DFT results

According to r2SCAN+rVV10, AgCuS(100) with an InSe(0001) (P-6m2) overlayer has a work of separation of 0.27 J/m², a shortest distance across of 3.23 Å and an interface dipole of -0.19 eV.

According to r2SCAN+rVV10, Pnnm CuSe2(010) on P-3m1 Nd2O3(0001) has a shortest distance across of 2.81 Å and an interface dipole of 0.09 eV.

At the r2SCAN+rVV10 level, Ru(0001)/Sr-ended SrVO3(001) shows a work of separation of 1.25 J/m², a work of adhesion (at most twice the metal's surface energy) of 1.25 J/m² and a contact angle of 128 degrees.

At the r2SCAN with HSE06 band edges level, CoSi3 on amorphous ZrO2 (remark: a learned potential made the glass; doubtful) shows a hole barrier of 3.978 eV.

According to r2SCAN+rVV10 with HSE06 band edges, Ta2C(0001) deposited on cubic CdS(111)A (remark: this method failed a lab check: a barrier's change between two metals on one substrate) has an electron barrier of 0.16 eV and a hole barrier of 1.95 eV.

According to r2SCAN+rVV10, I4/mmm Bi2O2Se(101) on Fd-3m Si(111) has a shortest distance across of 1.66 Å.

At the HSE06 + SOC level, In0.5Al0.5As0.4375Sb0.5625/InP0.75Sb0.25 on GaSb(001) shows an electron barrier from the first layer into the second of -0.517 eV, a hole barrier from the first layer into the second of 0.135 eV, a computed first layer's gap of 1.003 eV and a computed second layer's gap of 0.622 eV.

According to r2SCAN+rVV10 with HSE06 band edges, CuAu(101)/SrO-ended SrTiO3(001) has an electron barrier of 1.55 eV.

According to r2SCAN+rVV10, Pt(001)/O-ended PtCoO2(01−11) has a work of separation of 2.54 J/m², a work of adhesion (at most twice the metal's surface energy) of 2.54 J/m², a contact angle of 89 degrees and a spacing of 1.33 Å.

According to r²SCAN, an a-SiO2/largely crystalline HfO2 stack with a dipole layer of 50% Na/50% Zr oxide (remark: a learned potential made the glass) has a threshold shift of -0.966 V, an added thickness of 2.120 Å and an energy per cation from its crystalline oxide of -0.503 eV.

According to r2SCAN+rVV10, Tl(0001)/PbF2(111) has a spacing of 2.80 Å.

According to r2SCAN with HSE06 band edges, Al on AlGaN2(0001) (remark: this method failed its lab check) has an electron barrier of 0.95 eV and a hole barrier of 3.23 eV.

At the r2SCAN+rVV10 level, hexagonal GaN(11-20) with a PrCd(100) overlayer (remark: this method failed a lab check: work of separation) shows a work of separation of 3.04 J/m².

According to HSE06 + SOC, Si0.625Ge0.375/Si on Si0.65625Ge0.34375(001) has an electron barrier from the first layer into the second of -0.315 eV, a hole barrier from the first layer into the second of 0.218 eV, a computed first layer's gap of 0.994 eV and a computed second layer's gap of 0.896 eV.

According to r2SCAN with HSE06 band edges, a MnSi/AlGaAs2(001) Schottky junction (remark: this method failed a lab check: a barrier's change between two contacts on one III–V crystal; this method failed a lab check: a barrier's change between two nitrides or other such compounds on Si or Ge) has an electron barrier of 1.01 eV and a hole barrier of 0.73 eV.

At the r2SCAN+rVV10 level, ZrS2(0001) with an AlGaN2(110) [wurtzite (10-10)] overlayer shows a work of separation of 0.48 J/m², a shortest distance across of 2.47 Å and an interface dipole of 0.00 eV.

According to r2SCAN+rVV10 with HSE06 band edges, Ti(10-11) deposited on TiCoSb(110) (remark: this method failed a lab check: a barrier's change between two metals on one substrate) has an electron barrier of 0.43 eV and a hole barrier of 0.97 eV.

According to HSE06 + SOC, GaN/In0.125Al0.5625Ga0.3125N on GaN(0001) (remark: this method failed a lab check: barrier for holes) has a hole barrier from the first layer into the second of 0.320 eV.

At the r2SCAN+rVV10 level, P63/m Nb3Se4(10-10) on I-42d SiO2(001) (remark: this method failed a lab check: work of separation) shows a work of separation of 1.44 J/m².

According to r²SCAN, an Os/Si(110) Schottky junction has an interface energy of 1.08 J/m².

According to r²SCAN, a ScNi2/BAs(110) Schottky junction has an interface energy of 0.56 J/m².

According to r2SCAN+rVV10 with HSE06 band edges, F-43m AlP(110) on C2/c Y2GeO5(20-1) has a valence offset (film less substrate) of 2.16 eV and a conduction offset (film less substrate) of -1.43 eV.

At the r2SCAN+rVV10 level, hexagonal MoTe2(0001) with an AlB2-type YSi2(11-20) overlayer (remark: this method failed a lab check: work of separation) shows a work of separation of 0.45 J/m².

At the r2SCAN+rVV10 with HSE06 band edges level, ZnSnAs2(110)/AlAs(110) (remark: not checked against measurements) shows a valence offset (film less substrate) of 0.69 eV and a conduction offset (film less substrate) of -0.65 eV.

At the HSE06 level, AlGaAs2(112) [zincblende (110)]/CuGaSe2(110), lattice match 2 (remark: not checked against measurements) shows a valence offset (film less substrate) of 0.11 eV and a conduction offset (film less substrate) of 0.51 eV.

According to r2SCAN with HSE06 band edges, a PdCu/CdSe(0001) Schottky junction (remark: this method failed its lab check) has an electron barrier of 0.43 eV and a hole barrier of 0.98 eV.

At the r2SCAN+rVV10 with HSE06 band edges level, Sr3SiO(100)/cubic CdS(110) shows a valence offset (film less substrate) of 1.80 eV and a conduction offset (film less substrate) of 0.37 eV.

At the r2SCAN+rVV10 with HSE06 band edges level, Bi(0001) deposited on hexagonal MoS2(0001) (remark: this method failed a lab check: a barrier's change between two metals on one substrate) shows an electron barrier of 0.27 eV and a hole barrier of 1.18 eV.

According to r²SCAN, HfSi on CdZnTe2(001) has an interface energy of 0.86 J/m².

At the r2SCAN with hybrid band edges level, the interface between amorphous La0.8Ti0.2O1.6 and GaN (remark: a learned potential made the glass) shows a hole barrier of 0.466 eV.

According to a dielectric-dependent hybrid + SOC, the interface of NaTa0.75Sb0.25O3 with KTa0.75Sb0.25O3, strained to KTa0.75Sb0.25O3 (001) (remark: this method failed a lab check: barrier for electrons) has an electron barrier from the first layer into the second of -0.239 eV.

According to r2SCAN+rVV10, KHgF3(100) with a ZrSiS(001) overlayer (remark: this method failed a lab check: work of separation) has a work of separation of 1.58 J/m².